Simulation summary

1. cubic Ag (space group Fm3̄m), interstitial C (Cᵢ) diffusion, at the top of the highest barrier on the 3D diffusion pathway, 4 Ag neighboring C: r2SCAN shortest C-Ag distance 2.01 Å, distance of C from the nearest ideal Ag site 1.48 Å, length of C's hop 2.90 Å